First-principles data

r2SCAN meta-GGA run on Rb2PdF3I (space group Amm2) (remark: doubtful) finished: static k value = 6.6
DFT (PBEsol) run on K₂PtS₂ (space group Cmc2₁) finished: static k value = 9.1
DFT (PBEsol) run on Sc₂SiGeO₇ (space group Cm), (001) in-plane biaxial strain of -2.25% finished: static k value = 11.3
DFT (PBEsol) run on Mg2Cd2SeS3 (space group P1) finished: static k value = 10.1
DFT (PBEsol) run on Na2AlGaS4 (space group I-4) finished: static k value = 8.2
DFT (PBEsol) run on Lu₃ScS₃O₄ (space group Amm2) finished: static k value = 20.7
DFT (PBEsol) run on YCd₂SbO₆ (space group R3) finished: static k value = 16.5
r2SCAN meta-GGA run on CsTe (space group Pbam) finished: static k value = 8.1